TaTiC₂ (P4/mmm, No. 123), (110)-oriented surface, 6.6-Å-thick slab | AM05 | electron work function 3.48 eV
AuCuSn₂ (P3̄m1, No. 164), (101̄0)-oriented surface, 14.7-Å-thick slab | PBE+D3 | electron work function 4.23 eV
WTe2, sheet | r2SCAN+SOC | electron work function 4.44 eV
KYF₂I₂ (R3m, No. 160), nanosheet, 1-layer | hybrid DFT (HSE06) (remark: doubtful) | electron work function 7.01 eV
In (Im-3m), (111) surface, 6.6 Å film | r2SCAN+SOC | electron work function 4.03 eV; vs experimental value: In (tetragonal, I4/mmm): work function = 4.12 eV
MnPt₃, thin (111)-oriented layer, film thickness ~9 Å | DFT (PBE) | electron work function 5.20 eV
ScVGe₂Si₂ (Amm2, No. 38), (010)-oriented surface, 7.3-Å-thick slab | DFT (PBE) | electron work function 4.15 eV
Ti, (10-10) film, about 13 Å thick, with Nb for the outermost Ti | WC | electron work function 3.68 eV
HfTiGe₂ (Amm2, No. 38), (010)-oriented surface, 3.8-Å-thick slab | MS2 (remark: doubtful) | electron work function 4.17 eV
vulcanite (CuTe) (Pmmn, No. 59), nanosheet, 2 ML | PBE+D3(BJ) | electron work function 4.40 eV
BiSbTe₃, point defect Si_{Bi} in a sheet, 25% Si substitution | DFT (PBE) | electron work function 4.95 eV
Ta₂Nb₃WC₆ (C2/m, No. 12), (100)-oriented surface, 14.1-Å-thick slab | DFT (PBEsol) | electron work function 4.12 eV
NbCoPb (F4̄3m, No. 216), (110)-oriented surface, 10.6-Å-thick slab | DFT (PBEsol) | electron work function 4.35 eV
cubic VFeSb, (110)-oriented surface, 8.2-Å-thick slab | DFT-LDA | electron work function 4.62 eV
cubic Mg₂Sn, (110)-oriented surface, 14.3-Å-thick slab | PBE+D3(BJ) | electron work function 3.68 eV
Zr₂CSn MAX phase (P6₃/mmc, No. 194), (112̄0)-oriented surface, 8.4-Å-thick slab | DFT (PBEsol) | electron work function 3.53 eV
Nb, (110)-oriented surface, 13.8-Å-thick slab | optB86b-vdW | electron work function 4.70 eV; vs experimental value: work function = 4.33 eV ((110) face, photoelectric)
LaPd2Ge2 (I4/mmm), (100) surface, 4.3 Å film | DFT (PBEsol) | electron work function 4.07 eV
ZrSnTe (P4/nmm, No. 129), (100)-oriented surface, 10.3-Å-thick slab | DFT (PBE) | electron work function 4.31 eV
B1 CeS, (110)-oriented surface, 4.0-Å-thick slab | DFT (PBE) | electron work function 2.56 eV; vs experimental value: CeS (phase not stated): work function = 3.66 eV (1500 K, thermionic emission)
TiNiCu (I4mm), (110) surface, 10.8 Å film | DFT-LDA | electron work function 4.83 eV
GeBi₂Te₄ (R3m, No. 160), nanosheet, 2 ML | DFT-LDA (remark: doubtful) | electron work function 4.51 eV
WRuN (P4/nmm, No. 129), (100)-oriented surface, 4.2-Å-thick slab | vdW-DF-C09 | electron work function 4.48 eV
Ag (Fm-3m), (111) surface, 21.1 Å film | r2SCAN+SOC | electron work function 4.38 eV; vs experimental value: work function = 4.46 eV (single crystal, (111) face)
FeB-type TiSi, (001)-oriented surface, 9.9-Å-thick slab | DFT-LDA | electron work function 4.29 eV
SiC (P6₃/mmc, No. 194), (112̄0)-oriented surface, 8.6-Å-thick slab | DFT (r2SCAN) | electron work function 5.52 eV; vs experimental value: SiC (4H, P63mc): work function = 4.5 eV
HfNbW₂C₃ (R3m, No. 160), (112̄0)-oriented surface, 4.7-Å-thick slab | DFT (PBE) | electron work function 3.85 eV
orthorhombic PtSi (Pnma), (010) surface, 3.6 Å film | DFT (PBE) | electron work function 5.07 eV; vs experimental value: PtSi (Pnma): work function = 5.4 eV (300 K)
AuCdSn₂, thin (101̄0)-oriented layer, thickness ≈ 12 Å, indices referred to the ordered cell, Sb substituted for the outermost Sn | DFT (PBE) | electron work function 4.38 eV
PtAuSn₈ (C222, No. 21), (100)-oriented surface, 6.4-Å-thick slab | DFT (PBEsol) (remark: doubtful: the cells may differ in a second way, such as a distortion that only some of them made, so their differences needn't come from the stated change) | electron work function 4.02 eV
AuSn, (10-10) film, about 8 Å thick | DFT (PBE) | electron work function 4.18 eV
B20 NiSi, (001)-oriented surface, 9.0-Å-thick slab | DFT (PBE) | electron work function 4.72 eV; vs experimental value: NiSi (Pnma): work function = 4.84 eV (approximate value)